- gaseous HfCp2(OH), name: bis(cyclopentadienyl)(hydroxo)hafnium: PBE0-D3(BJ)//ωB97X-D3(BJ) (remark: not checked against measurements) vertical ionization energy 5.57 eV, adiabatic ionization energy 5.51 eV
- amorphous In-Zn oxide (In:Zn = 2:1), 12 O atoms (those within 4 Å of the defect) at an O vacancy (charge +2; the missing O was bonded to 3 In and 1 Zn; nearest metals Zn at 1.9 Å, In at 2.3 Å, In at 2.6 Å, In at 2.7 Å and In at 3.2 Å): r²SCAN (remark: not checked against measurements; a learned potential made the glass; without the cell's charged background, about 0.2 eV higher per unit of positive charge) mean initial-state O 1s binding-energy shift (relative to the same atoms without the defect) 0.24 eV